Q: What does SevenNet-l3i5+D3(BJ) (machine-learned potential) give for ordered InGa0.5Al0.5O3 (space group Cm) (+2% (001) biaxial strain)?
A: The average volume per atom is 12 Å3/atom.